Simulation summary

At the PBEsol level, Bi2O2S [P-3m1] (-1% biaxial strain in the (0001) plane) shows an energy relative to the unstrained cell of 1.791 meV/atom and a mean in-plane stress, positive in tension of -1.536 GPa. At the CHGNet 0.3.0 (machine-learned potential) level, Ba₂RuZnO₆ [No. 225] (under uniaxial strain of +2% in the [111] direction, other dimensions fixed) (remark: not the ground state) shows an energy relative to the unstrained cell of 3.005 meV/atom and a uniaxial stress, positive in tension of 3.394 GPa. At the Stillinger-Weber (force field) level, CdHgSTe [No. 25] (under biaxial strain of +1.6% in the (001) plane, other dimensions fixed) shows an energy relative to the unstrained cell of 4.695 meV/atom and a mean in-plane stress, positive in tension of 1.587 GPa. According to TM, CdCN₂ [No. 166] (biaxial ε_∥ = -0.8%, (112̄0) plane) has an energy relative to the unstrained cell of 1.030 meV/atom and a mean in-plane stress, positive in tension of -1.417 GPa. At the r2SCAN+D3(BJ) level, 3R-WS₂ (+4.5% shear deformation between [112̄0] and [0001]) shows an energy relative to the unstrained cell of 1.837 meV/atom and a shear stress of 0.718 GPa. At the PBEsol level, Ti₆Nb₄CoPd [No. 139] (biaxial ε_∥ = +1.5%, (110) plane) (remark: doubtful) shows an energy relative to the unstrained cell of 2.311 meV/atom. According to MS-B86bl, B3PAsSb [P3m1] (-2.25% biaxial strain in the (0001) plane) has an energy relative to the unstrained cell of 16.42 meV/atom and a mean in-plane stress, positive in tension of -8.265 GPa. According to r2SCAN, 2H-ScCuO₂ (+2% uniaxial strain parallel to [0001]) has an energy relative to the unstrained cell of 4.993 meV/atom and a uniaxial stress, positive in tension of 6.341 GPa. At the PBEsol level, AlN [Fm-3m] (+2.4% shear strain between [110] and [001]) shows an energy relative to the unstrained cell of 4.655 meV/atom and a shear stress of 7.519 GPa. According to r2SCAN, GaBP2 [P3m1] (+2% uniaxial strain along [1-100], other dimensions held) has an energy relative to the unstrained cell of 4.176 meV/atom and a uniaxial stress, positive in tension of 4.250 GPa. According to PBEsol, LiLuC2O6 [R-3] (+2.4% uniaxial strain along [0001]) has an energy relative to the unstrained cell of 1.407 meV/atom and a uniaxial stress, positive in tension of 1.786 GPa. According to MACE-MPA-0 (machine-learned potential), Co2C [Pnnm] (+2.4% uniaxial strain along [100]) has an energy relative to the unstrained cell of 2.451 meV/atom and a uniaxial stress, positive in tension of 3.578 GPa. At the MACE-MPA-0+D3(BJ) (machine-learned potential) level, Sr₂TeBr₂ [No. 166] (+0.75% uniaxial strain parallel to [0001]) shows an energy relative to the unstrained cell of 0.054 meV/atom and a uniaxial stress, positive in tension of 0.066 GPa. At the GFN1-xTB (tight binding) level, ordered Ge₀.₇₅Si₀.₂₅ [No. 115] (+1.5% uniaxial strain parallel to [001]) shows an energy relative to the unstrained cell of 1.201 meV/atom and a uniaxial stress, positive in tension of 1.097 GPa. According to MACE-MPA-0 (machine-learned potential), full-Heusler MnCo₂Ge (+0.8% uniaxial strain parallel to [111]) has an energy relative to the unstrained cell of 0.742 meV/atom and a uniaxial stress, positive in tension of 2.487 GPa. According to r2SCAN+SOC, Mg₂ScPd₃ [No. 123] (+3% uniaxial strain parallel to [110]) (remark: doubtful) has an energy relative to the unstrained cell of 5.625 meV/atom. According to LDA, clausthalite (PbSe) (under biaxial strain of +2.4% in the (110) plane, other dimensions fixed) has an energy relative to the unstrained cell of 12.67 meV/atom and a mean in-plane stress, positive in tension of 2.905 GPa. According to r2SCAN, Cs2SrPb2Se4 [C2/m] (-0.5% biaxial strain in the (001) plane) has an energy relative to the unstrained cell of 0.235 meV/atom and a mean in-plane stress, positive in tension of -0.207 GPa. According to r2SCAN, Sr3PbO4 [Amm2] (+4.5% biaxial strain in the (100) plane) has an energy relative to the unstrained cell of 30.52 meV/atom and a mean in-plane stress, positive in tension of 5.374 GPa. At the PBEsol level, Zn2PN3 [Cmc21] (+2% biaxial strain in the (010) plane, other dimensions held) shows an energy relative to the unstrained cell of 11.29 meV/atom and a mean in-plane stress, positive in tension of 8.347 GPa. At the PET-OMAD-S (machine-learned potential) level, CuBS₂ [No. 122] (under biaxial strain of +2.25% in the (100) plane, other dimensions fixed) shows an energy relative to the unstrained cell of 11.10 meV/atom and a mean in-plane stress, positive in tension of 5.508 GPa. At the LDA level, ordered Mg₀.₆Zn₀.₄Te [No. 119] (under uniaxial strain of +2.25% in the [001] direction, other dimensions fixed) shows an energy relative to the unstrained cell of 2.880 meV/atom and a uniaxial stress, positive in tension of 1.322 GPa. At the PBEsol level, InGa₄P₃Sb₂ [No. 160] (biaxial ε_∥ = -1.5%, (0001) plane) shows an energy relative to the unstrained cell of 4.959 meV/atom and a mean in-plane stress, positive in tension of -2.211 GPa. According to PET-OMAD-S (machine-learned potential), delafossite AgAlO₂ [No. 166] (-1.5% uniaxial strain parallel to [11̄00]) has an energy relative to the unstrained cell of 2.170 meV/atom and a uniaxial stress, positive in tension of -4.204 GPa.